{"compound": "Hf3Co6P5", "space_group": "Pmmn", "method": "DFT-r2SCAN", "bandgap calculated with spin–orbit coupling (SOC) [eV]": 0.00}
{"compound": "MgZr2Co2", "space_group": "P4/mbm", "method": "DFT-r2SCAN", "mean Mg Bader volume [Å³]": 7.2, "mean Zr Bader volume [Å³]": 16.2, "mean Co Bader volume [Å³]": 23.1}
{"compound": "C16H16CaO5S", "space_group": "Cmc21", "method": "r2SCAN+rVV10", "valence-band separation Ev1 − Ev2 [eV]": 0.07}
{"compound": "RbKTcBr6", "space_group": "P-31c", "method": "r2SCAN+rVV10", "energy separation to the next valence band of the same spin [eV]": 0.00}
{"compound": "Cs8At3Cl4", "space_group": "C2/m", "method": "r2SCAN+rVV10", "Cs 5p orbital occupancy per atom": 6.0, "centre of gravity of the occupied Cs 5p states with respect to the Fermi energy [eV]": -10.79, "At 6p orbital occupancy per atom": 5.7, "centre of gravity of the occupied At 6p states with respect to the Fermi energy [eV]": -4.11, "Cl 3p orbital occupancy per atom": 5.8, "centre of gravity of the occupied Cl 3p states with respect to the Fermi energy [eV]": -4.86}
{"compound": "Rb2UO2Cl4·2H2O", "space_group": "P-1", "method": "DFT-r2SCAN", "E_f [eV atom⁻¹]": -1.93}
{"compound": "Pd2IrTe6", "space_group": "C2/m", "method": "r2SCAN+rVV10", "E_f [eV atom⁻¹]": -0.28}
{"compound": "NbVFe4", "space_group": "F-43m", "method": "DFT-r2SCAN", "interband contribution to ε2 at 3 eV": 18, "interband contribution to ε2 at 5 eV": 8.7}